r2SCAN with semicore states gives a Zn atom (bonded to 5 O at 1.94 to 2.16 Å) in a-InGaZnO4 (melt-quench model no. 2, without defects) (remark: such values missed their lab check; a learned potential made the glass) a nuclear quadrupole coupling constant C_Q of ⁶⁷Zn of -20.2 MHz. detailed balance with unit sticking on optB88-vdW//rev-vdW-DF2 gives C6H6* on Si-terminated TiSi(210) (cell axes b < c < a) (remark: the same calculation in rev-vdW-DF2 missed its lab check on binding energies) a log₁₀ of the desorption rate coefficient in s⁻¹ at 200 °C of 8.2, a log₁₀ of the desorption rate coefficient in s⁻¹ at 300 °C of 9.4 and a log₁₀ of the desorption rate coefficient in s⁻¹ at 400 °C of 10.1. LAK on r2SCAN geometries gives an O atom (neighbours In at 2.15 Å (which has 5 O), In at 2.16 Å (6 O), In at 2.31 Å (6 O), In at 2.37 Å (5 O); 2.53 Å from the defect) at interstitial H (charge -1; as H on metal; nearest metals In at 1.9 Å, In at 2.0 Å, In at 2.9 Å, In at 3.0 Å and In at 3.2 Å) in a-In2O3 (remark: such values missed their lab check; a learned potential made the glass; usually not the lowest form at this charge) a NQCC C_Q for ¹⁷O of 2.89 MHz and a η_Q of 0.26. ωB97M(2)//PBE0-D3(BJ) gives the gas-phase reaction NiCp(NO) → Ni(NO) + Cp (remark: not checked against measurements; far from the other functionals) a reaction enthalpy Δ_rH at T = 298 K of 491.9 kJ mol⁻¹. ωB97M-V//ωB97X-D3(BJ) gives gas-phase fragmentation of the TaOF2⁻ anion to O⁻ and neutral TaF2 (remark: not checked against measurements; a ground state's spin is unsure) an E_diss at 0 K of 8.31 eV. ωB97X-D3(BJ) predicts that gaseous SeH(SH)⁺ (doublet, cation of: hydrido(sulfanyl)selenium) has a Se Hirshfeld charge of 0.46 e, a Hirshfeld charge of the monatomic H ligand on the Se center of 0.13 e, a net Hirshfeld charge on the hydrosulfide ligand of 0.42 e, a net Hirshfeld spin population at the Se site of 0.56, a Hirshfeld spin on the terminal H bound directly to the central Se of 0.01 and a Hirshfeld spin population on the sulfanyl ligand of 0.43. LC-ωPBE-D3(BJ)/SMD//B3LYP-D4 gives the Ga-P bond-breaking step in wet etching of GaP (modeled by the Ga(OH)2(H2O)-PH2 cluster) by liquid water (hydrolysis in pure water, 6 additional explicit water molecules) (remark: this method missed its lab check; in ωB97M-V/SMD it lies below a neighboring minimum, so is no barrier from that side; includes the metal's uptake of water; the metal may hold too few waters) a Gibbs energy of the Ga–P cleavage transition state (TS2) at 25 °C measured from the reactants at infinite separation of 1.3 kJ mol⁻¹. r2SCAN predicts that Li replacing Hf in monoclinic HfO2 [P2_1/c] (spin state with total moment 1 μB for defect charge 0 and 0 μB for defect charge -1) (remark: such energies were too low in their lab check) has a vertical optical emission energy, conduction band to defect, charge 0 before capture of 2.47 eV. B2GP-PLYP-D3(BJ)//ωB97X-D3(BJ) gives gaseous VO2 (name: vanadium dioxide) (remark: this method's mean absolute error is over its lab check's limit; the double hybrid and the other functionals disagree) an IE_ad of 7.78 eV. r2SCAN+rVV10 predicts that one NH3 molecule in fluorinated silicate glass (SiOF) containing 7 at.% F (Si36F8O68 cell) (static geometry at the minimum-energy site of one simulation cell, centre 2.32 Å from the closest atom of the guest-free glass, closest contact H···F = 2.00 Å) (remark: the glass is a bond-switching model) has a harmonic vibrational frequency of the guest's highest mode with the glass atoms frozen of 3540 cm-1, a 2nd highest harmonic frequency from the guest-only partial Hessian of 3520 cm-1, a harmonic vibrational frequency of the guest's 3rd highest mode with the glass atoms frozen of 3410 cm-1, a rigid-host harmonic frequency ω of guest mode 4 (in descending order of frequency) of 1630 cm-1, a rigid-host harmonic frequency ω of guest mode 5 (in descending order of frequency) of 1620 cm-1 and a rigid-host harmonic frequency ω of guest mode 6 (in descending order of frequency) of 1310 cm-1. harmonic transition-state theory on optB88-vdW//rev-vdW-DF2 predicts that the Mo(110) surface reaction H* + AlCl* → HCl* + Al* (remark: the same calculation in rev-vdW-DF2 missed its lab check on barriers; a lower path, on which other bonds change too, may exist; a much lower path may exist) has a log10 of the forward rate constant in site⁻¹ s⁻¹ at 200 °C and unit coverages of -20.3, a log10 of the forward rate constant in site⁻¹ s⁻¹ at 300 °C and unit coverages of -14.2, a log10 of the forward rate constant in site⁻¹ s⁻¹ at 400 °C and unit coverages of -9.8 and a log10 of the reverse rate coefficient in s⁻¹ per surface site at 300 °C, for unit coverages of the reacting species of 4.0. PBEsol predicts that an isolated Al adatom on the clean p(2×2) buckled-dimer Si(100) surface (remark: the same calculation in r2SCAN+rVV10 missed its lab check on barriers) has a lowest hopping diffusion barrier of 0.474 eV and an adatom migration barrier for hopping in the second most favourable direction of 0.508 eV.